DFT results

PBE+D3(BJ) gives PbGa₄Te₇ in P3̄m1 (-3% (0001) biaxial strain) a unit-cell parameter a of 4.006 Å, a unit cell dimension c of 22.76 Å, a density ρ of 7.242 g/cm³, a mean nearest-neighbor separation of 2.822 Å, a shortest center-to-vertex distance in the Te coordination polyhedron of 2.732 Å and a longest Te–X distance (X = first-shell neighbor) of 3.177 Å.